DFT results

Calculations on La2CeAu2Zn2Si4 (Immm, #71) with r2SCAN yield a sizes of spin moments (with spin-orbit coupling, Ce) of 0.95 μB and a net spin moment (with spin-orbit coupling) of 1.12 μB per formula unit.